First-principles data

We ran DFT (PBEsol) on Sb_Ge (next to 4 Sn) in SnGe2 in I-4m2, No. 119 (1 out of 20) and found that its substitutional energy is 0.38 eV.